Computed values

DFT-r2SCAN run on sigma-5 (310)[001] symmetric tilt grain boundary in fcc Ir with F impurity, 1 solute atom per 0.94 nm² (remark: this method missed its lab check) finished: lowest segregation energy, referenced to a substitutional site in bulk Ir (negative values favour segregation) = -1.74 eV